{"compound": "Ca4PdGe3", "space_group": "Pmm2", "method": "r²SCAN", "elastic stiffness constant C44 [GPa]": 26.9, "elastic stiffness constant C55 [GPa]": 30.0, "elastic stiffness constant C66 [GPa]": 33.2}